- Sb2TeSe2 (space group R3m), interstitial Se, in the growth that favours it most: r2SCAN+rVV10 with HSE06 band edges defect formation energy at mid-gap 1.53 eV